Simulation summary

r2SCAN gives ZrPt5Si [P4/mmm] a bulk modulus K of 236 GPa.
r2SCAN predicts that V5RhIr4 [P4/mmm] has a 3d orbital population per V atom (occupied states) of 3.8, an occupied V 3d band center relative to the Fermi level of -2.22 eV, a 4d orbital population per Rh atom (occupied states) of 8.3, an occupied Rh 4d band center relative to the Fermi level of -3.20 eV, a 5d orbital population per Ir atom (occupied states) of 7.9 and an occupied Ir 5d band center relative to the Fermi level of -3.62 eV.
r2SCAN predicts that Ti7NbN8 [Fm-3m] has a 3d-projected local density of states at the Fermi level per eV per titanium atom of 0.67, a 4d-projected local density of states at the Fermi level per eV per niobium atom of 0.62 and a 2p-projected local density of states at the Fermi level per eV per nitrogen atom of 0.11.
r2SCAN gives VNiAl2 [P4/mmm] an ε2 at 0.5 eV excluding the intraband (Drude) term of 26, an ε2 at 0.75 eV excluding the intraband (Drude) term of 35, an ε2 at 1 eV excluding the intraband (Drude) term of 24, an ε2 at 1.25 eV excluding the intraband (Drude) term of 20, an ε2 at 1.5 eV excluding the intraband (Drude) term of 22 and an ε2 at 2 eV excluding the intraband (Drude) term of 16.
r2SCAN+U gives LiTlNiF6 [P4_2nm] a principal EFG component Vzz at the Li site of -0.028 ×10²¹ V/m², a lithium electric field gradient (EFG) asymmetry parameter of 0.52, an abs(CQ) for Li of 0.027 MHz, a highest ν_NQR(Li) of 0.014 MHz, a principal EFG component Vzz at the Tl site of 11.0 ×10²¹ V/m² and a thallium electric field gradient (EFG) asymmetry parameter of 0.56.
r2SCAN predicts that Sc2Mo4Si5 [Ibam] has a bulk modulus K of 191 GPa.
r2SCAN+rVV10 predicts that Rb2CdBr2Cl2 [I4/mmm] has a conduction-band density-of-states effective mass of 0.47 m0, a 300 K effective density of conduction-band states NC of 8.1e+18 cm^-3, an energy offset of the second conduction band from the first of 2.14 eV, a mh* of 3.2 m0, a mdh* of 17 m0 and an effective DOS Nv (T = 300 K) of 1.8e+21 cm^-3.
HSE06 predicts that Rb2NaVSe4 [Fddd] has a theoretical Eg^dir of 2.21 eV and a theoretical E_gap with SO coupling of 2.20 eV.
r2SCAN predicts that AuIn8Bi2 [C2/m] has a principal EFG component Vzz at the Bi site of 22.2 ×10²¹ V/m², a bismuth electric field gradient (EFG) asymmetry parameter of 0.33, an abs(CQ) for Bi of 226 MHz and a highest ν_NQR(Bi) of 37.4 MHz.
r2SCAN gives EuCo2Si2 [I4/mmm] a bulk modulus K of 113 GPa.
r2SCAN+rVV10 gives ZrSnSe3S [Pmn2_1] a mean net atomic charge of Zr from Bader analysis of 2.08 e, a mean net atomic charge of Sn from Bader analysis of 1.47 e, a mean net atomic charge of Se from Bader analysis of -0.87 e and a mean net atomic charge of S from Bader analysis of -0.95 e.
r2SCAN predicts that Ba2ScMg3Sn4 [P-4m2] has an abs(CQ) for Sc of 3.17 MHz and a highest ν_NQR(Sc) of 0.680 MHz.
r2SCAN gives TiVMoAl [F-43m] a C_abs/V of a small sphere in water (400–700 nm) of 9.4 μm²/μm³ and a C_abs/V of a small sphere in water (700–1350 nm) of 3.6 μm²/μm³.
r2SCAN+rVV10 gives C10H16N6NiO6 [P2_1/c] a V/N of 9.4 Å³ per atom.
r2SCAN gives YIrSn3 [I4mm] a C_abs/V of a small sphere in water (400–700 nm) of 12 μm²/μm³ and a C_abs/V of a small sphere in water (700–1350 nm) of 3.6 μm²/μm³.
r2SCAN+rVV10 gives C16H12N2NiO5 [P-1] a 2p orbital population per C atom (occupied states) of 2.6, a centroid of the occupied C 2p PDOS (E_VBM = 0) of -5.47 eV, a 2p orbital population per O atom (occupied states) of 4.8 and a centroid of the occupied O 2p PDOS (E_VBM = 0) of -3.96 eV.